Simulation summary

PBE0-D3(BJ) predicts that gaseous Mo(OH)4 has a dipole moment of the molecule, μ of 2.31 D, a highest occupied molecular orbital eigenvalue, ε_HOMO of -5.82 eV, a calculated HOMO/LUMO gap, ΔE_H-L of 4.33 eV, a zero-point vibrational energy of 139.0 kJ mol⁻¹, a S°_298 of 383 J/(mol K) and a harmonic frequency of the strongest IR band of 690 cm^-1. r2SCAN+rVV10 predicts that one Cu atom on free-standing pristine monolayer 1H-MoS2, at 6% biaxial tension (where it lands) (remark: this method missed its lab check) has a magnitude of z relative to the sheet midplane of 2.57 Å. r2SCAN+rVV10 gives the reaction [C2H2N3]H* + HfCp(NMe2)3 → [C2H2N3]Hf(C5H5)(NMe2)2* + HNMe2 (HfCp(NMe2)3 = (cyclopentadienyl)tris(dimethylamido)hafnium) at a full inhibitor layer of 1,2,4-triazole (bound by triazole → C2H3N3*; 3.8 per nm²) on Ru (0001), bare (1.57 nm² cell) a transition-state Bader charge of the reacting H atom of 0.48 e and a transition-state Bader charge of the reacting Hf atom of 2.42 e. PBEsol on HSE06 geometries gives a vacancy of O next to interstitial H in monoclinic ZrO2 (P21/c) (charge -2, spin 1/2, on the O site with 4 Zr at a mean 2.21 Å, about C1 symmetry, nucleus: Zr with 1 H at 1.98 Å and 6 O at 2.12 to 2.31 Å, 3.28 Å from the atom with the most spin) (remark: hardly checked against measurements for such a metal; the orbital term is left out, and may be large; the isotropic part lacks core polarization) a ⁹¹Zr anisotropic hyperfine coupling constant b (A∥ = a + 2b) of -5.00 MHz. PBE0-D3(BJ)//ωB97X-D3(BJ) predicts that Mn(O2CH)2(g) dissociating to Mn(O2CH)(g) and O2CH(g) (remark: not checked against measurements) has a BDE(0 K) of 4.70 eV. r2SCAN+rVV10 gives the band of the Ge-Cl stretch of Cl bonded to Ge (one mode per cell) at the reacting site before the step H(g) + Cl* → HCl(g) (at a surface Ge atom next to Ge) on Cl-covered Si(001)-2×1 (2.4 nm² cell) (remark: not checked against measurements; this method's intensities are noisy on Si and Ge, and weak ones by twofold or more) an infrared intensity per cell for polarization perpendicular to the surface of 8.8 km/mol. HSE06 on r2SCAN geometries predicts that a Ga atom (bonded to 4 O at 1.82 to 1.89 Å) in amorphous InGaZnO4 generated with a cooling rate of 270 K/ps (defect-free, quenched sample 5) (remark: such values missed their lab check; a learned potential made the glass) has a ⁷¹Ga quadrupole coupling constant (C_Q) of -16.4 MHz. HSE06-D3(BJ)//r2SCAN+rVV10 gives the reaction Hf(NEtMe)4 → Hf(NEtMe)3* + NEtMe* (Hf(NEtMe)4 = tetrakis(ethylmethylamido)hafnium) on amorphous Ta2O5 with 4.7 OH per nm² (1.27 nm² cell) (remark: r2SCAN+rVV10 missed its lab check on barriers; crowded by its periodic images; one patch of a glass that a learned potential made; other bonds change too; the slab has a lower form) an energy barrier with respect to the adsorbed state of 0.75 eV. r2SCAN gives a Pt vacancy in a stack of monoclinic HfO2(010) between Pt(111) electrodes (in the electrode's outer plane at interface 1, at a site bonded to 1 O + 9 Pt, 9.4×10¹³ per cm²) (remark: one site in one model; not checked against measurements) a formation energy at the electrode's Fermi level (against fcc Pt) of 1.18 eV. r2SCAN+rVV10 gives the reaction Zn* + 2 F* + CO(g) → Zn vacancy + ZnF2(CO)(g) at a top Zn atom (originally bonded to 5 F) on ZnF2(110) (1.65 nm² cell) (remark: not checked against measurements) an energy of the overall reaction per atom removed of 3.75 eV. rev-vdW-DF2 predicts that a single substitutional Mo impurity in the surface plane of Al(111) (remark: this method missed its lab check on pure metals) has a substitution energy of Mo for Al relative to bulk Mo and bulk Al of -0.05 eV and a solute segregation energy (zero at the corresponding site 4.7 Å deep, negative where this site is more stable) of 0.81 eV. CCSD(T)//ωB97X-D3(BJ) predicts that dissociative electron capture by gaseous HfH2Cl2 to give HfHCl2⁻ and atomic hydrogen (remark: not checked against measurements) has a minimum energy thermochemically required for the reaction at 0 K of 2.11 eV.